orthorhombic Fe3Ga2Ge3Si [Cmcm, #63]; optPBE-vdW (remark: doubtful: it includes the strain energy of another functional's geometry); formation energy from the elements: -0.05 eV atom⁻¹
monoclinic CdGaInO4 [Cm, #8]; B1WC; calculated widest gap in the density of states around EF: 1.780 eV; calculated electronic gap between occupied and empty levels: 1.780 eV
hexagonal Mo3NbS2Se6 [P-6m2, #187], As(Se) center (site 3 of 3), 1 out of 18; r²SCAN (remark: doubtful: it includes the strain energy of another functional's geometry); energy of substitution: 1.54 eV
monoclinic CdS2SeTe3Zn5 [Cm, #8]; Stillinger-Weber (force field); K0: 74 GPa